Within r2SCAN meta-GGA, the 121Sb Mössbauer spectrum of P₄SbY₆ (space group Cmcm, No. 63) is found to have a chemical isomer shift of antimony with respect to InSb of 1.51 mm/s, a Sb Mössbauer quadrupole coupling constant e²qQ of 5.04 mm/s, an electric field gradient Vzz at Sb of -11.5 ×10²¹ V/m² and an electric field gradient asymmetry η at the antimony nucleus of 0.79.